Within r²SCAN, the 99Ru Mössbauer spectrum of Y3RuCu2 (space group P4/mmm) is found to have an isomer shift against Ru metal (Ru) of -0.11 mm/s, a quadrupole coupling (Ru) of 0.22 mm/s, a field gradient Vzz (Ru) of 2.84 ×10²¹ V/m² and a field gradient's asymmetry (Ru) of 0.00. Within r²SCAN, Sr3Pd8Ag (space group R3m) is found to have a nearest neighbours (Pd–Pd) of 2.70 Å, a nearest neighbours (Pd–Ag) of 3.03 Å and a nearest neighbours (Sr–Pd) of 3.07 Å. Within r²SCAN, H6K2Pd (space group Fm-3m) is found to have an energy above hull of 0.0 meV/atom, a cohesive energy of 2.50 eV/atom and a density of 2.35 g/cm³. Within r2SCAN+rVV10, C15H15NSe2 (space group P-1) is found to have a field gradient Vzz (N) of -9.67 ×10²¹ V/m², a field gradient's asymmetry (N) of 0.20, a quadrupole coupling size (N) of 4.78 MHz and a highest NQR line (N) of 3.83 MHz. Within r²SCAN, Pt4Sc3Zn4 (space group Immm) is found to have a resistivity times mean free path along worst axis of 24.1 ×10⁻¹⁶ Ω m². IrMgRhY (space group F-43m) was studied in r²SCAN, where its permittivity at 633 nm (ε1) equals -8.7 and its permittivity at 633 nm (ε2) equals 13. Within r²SCAN, Hf4N5Nb (space group I4/m) is found to have a nearest neighbours (Hf–N) of 2.21 Å and a nearest neighbours (Nb–N) of 2.25 Å. Within r2SCAN+rVV10, BaGeS4Si (space group P2_1/m) is found to have an elastic constant (C11) of 52.2 GPa, an elastic constant (C12) of 8.2 GPa, an elastic constant (C13) of 21.8 GPa, an elastic constant (C22) of 101 GPa, an elastic constant (C23) of 14.1 GPa and an elastic constant (C33) of 50.3 GPa. Within r²SCAN, GePt3Sr (space group P4/nmm) is found to have a mean Bader basin volume (Sr) of 16.7 Å³, a mean Bader basin volume (Pt) of 21.8 Å³ and a mean Bader basin volume (Ge) of 14.5 Å³. Within r2SCAN+rVV10, Br2Cl5Pb2Rb3 (space group I4/mmm) is found to have a computed band gap of 2.69 eV. HfK3S6U2 (space group C2/m) was studied in r²SCAN, where its mean Bader charge (K) equals 0.79 e, its mean Bader charge (U) equals 1.87 e, its mean Bader charge (Hf) equals 2.10 e and its mean Bader charge (S) equals -1.37 e. Within r²SCAN, Hf5Si4V (space group P4/m) is found to have a magnetic moment of 0.00 μB per atom. Ge4Pd (space group Ccce) was studied in r²SCAN, where its mean Bader charge (Pd) equals -0.60 e and its mean Bader charge (Ge) equals 0.15 e. Within r2SCAN+rVV10, C7H6CuMo2N4O7 (space group P-1) is found to have an effective density of valence states at 300 K of 1.6e+21 per cm³ and a distance to the next valence band of its spin of 0.26 eV. Within r²SCAN, Sr5Sn3 (space group I4/mcm) is found to have a sunlight absorbed by an opaque piece of 56 %, a daylight through a 10 nm film of 21 %, a width of hyperbolic range of 0.00 eV and a mean interband ε2 from 800 to 2500 nm of 7.9. Within r²SCAN, CGaMnTi (space group P-3m1) is found to have a resistivity times mean free path along worst axis of 99.8 ×10⁻¹⁶ Ω m². Within r²SCAN, Ag3MgSc4 (space group Pmmm) is found to have a width of hyperbolic range of 0.00 eV and a mean interband ε2 from 800 to 2500 nm of 25. Nb2Pd5Pt5 (space group C2/m) was studied in r²SCAN, where its volume equals 15.3 Å³ per atom. InIrZn (space group Pmmm) was studied in r²SCAN, where its quadrupole coupling size (In) equals 650 MHz and its highest NQR line (In) equals 106 MHz. Within r²SCAN, CFe2P2Sc2 (space group C2/m) is found to have a log moment slope with log volume of 6.06 and a hydrostatic bulk modulus of 102 GPa. Ag8CaIn4 (space group I4/mmm) was studied in r²SCAN, where its mean Bader charge (Ca) equals 1.45 e, its mean Bader charge (Ag) equals -0.27 e and its mean Bader charge (In) equals 0.18 e. Within r²SCAN, BiRh4Sc3 (space group R-3m) (remark: metallic, and in good metals electrons carry most of the heat) is found to have a bulk over shear modulus of 7.28, a longitudinal sound speed of 4.26 km/s, a transverse sound speed of 1.45 km/s, a mean sound speed of 1.65 km/s, a Debye temperature of 191 K and a minimum lattice thermal conductivity of 0.60 W/(m K). vanadium(III) oxyfluoride (VOF) (space group Pnma) was studied in r2SCAN+U shifted to the HSE06 gap, where its refractive index at 589 nm (along a) equals 2.12, its refractive index at 589 nm (along b) equals 2.05 and its refractive index at 589 nm (along c) equals 2.00. Within r²SCAN, HfNiRhCu (space group Pmmm) is found to have a permittivity at 633 nm (ε1) of 16 and a permittivity at 633 nm (ε2) of 45.